Computed values

Crystal & Space group & System & Functional & Remark & M$_{tot}$ per cell [μB] & Maximum atom-resolved spin moment [μB] \\
\hline
ordered Cd$_{0.625}$Zn$_{0.375}$Se$_{0.75}$Te$_{0.25}$ & R3m & In$_\text{Zn}$ center (site 1 of 3), 1 out of 9 & DFT-LDA & doubtful & 0.075 & 0.020 \\
InLiFr$_2$Cl$_6$ & Fm$\bar{3}$m & Zn$_\text{In}$ center, 1 out of 4 & r2SCAN+D4 & - & 1 & 0.116 \\
ScGeNbO6 & P42nm & neutral Ge-on-Nb antisite, 36-atom cell & r2SCAN meta-GGA & doubtful: the moment doesn't fit the electron count, so bands are partly filled on this k-mesh & 0.797 & 0.147 \\
orthorhombic magnesium silicon nitride & - & Mn$_\text{Si}$ center, 1 out of 8 & r2SCAN meta-GGA & - & 3 & 2.500 \\